- Li2TiI6 (P-31m): DFT-LDA (remark: doubtful: it includes the strain energy of another functional's geometry) formation energy -1.30 eV per atom
- CoAl3 (P63/mmc): HSE calculated band gap 0.00 eV
- Ca3Y (Cmmm), under 6 GPa pressure: GGA-PBEsol volume 30.4 Å³ per atom
- VPd (P4/mmm): WC calculated band gap 0.00 eV
- Zr4Ta4SiGe3 (Pm), using the Zr4Mo4SiGe3 cell parameters: HSE calculated band gap 0.00 eV
- CrMnAs2 (Pmn21), (100)-plane biaxial strain: +0.5%: PBEsol+DMFT largest lasting moment of a d shell in the paramagnet 1.781 μB, largest instantaneous moment of a d shell 2.517 μB
- Sc2Ag (I4/mmm): MACE-MPA-0 (machine-learned potential) shear modulus (Hill average) 26.62 GPa, Young's modulus (Hill average) 68.67 GPa, elastic constant C11 82.34 GPa, elastic constant C12 32.48 GPa, elastic constant C13 47.65 GPa, elastic constant C33 69.86 GPa
- CoNiAgAl3 (I4/mmm): vdW-DF3-opt1 density of states within about 0.4 eV of the Fermi level 0.487 states/eV per atom
- Mn3Co4Pt3 (P3m1): DFT-LDA (remark: doubtful: it includes the strain energy of another functional's geometry) formation energy 0.05 eV per atom
- Ag2VPO6 (C2/m): M06-SX calculated smallest direct gap 4.043 eV
- BaSrMnVO6 (F-43m): PET-OMat-S (machine-learned potential) lowest optical phonon at the zone centre (negative if imaginary) -585.5 cm⁻¹
- Hf2MnPt9 (P4/mmm): HISS magnetic moment 0.51 μB per atom
- Bi3S3O2 (I4/mmm), under 2 GPa pressure: HSE06+D3 change in volume -2.655 %
- LaBi2O4Cl (P4/mmm), +0.5% biaxial strain in the (001) plane: PBEsol+D3(BJ)-ATM energy relative to the unstrained cell 0.590 meV/atom, mean in-plane stress, positive in tension 1.115 GPa
- SrIn2S4 (I422): HSE elastic constant C33 109.0 GPa, elastic constant C44 14.26 GPa, Poisson's ratio (Hill average) 0.259, longitudinal speed of sound in a polycrystal 3.695 km/s, transverse speed of sound in a polycrystal 2.108 km/s, elastic Debye temperature 234.4 K
- FeCdGa5 (Ama2): GGA-PBEsol volume 15.8 Å³ per atom